First-principles data

crystal & space group & case & functional & average volume per atom [Å³/atom] \\
\hline
LiTa$_2$S$_4$ & P$\bar{3}$m1, trigonal & spin polarisation off & r2SCAN+rVV10 & 17.2 \\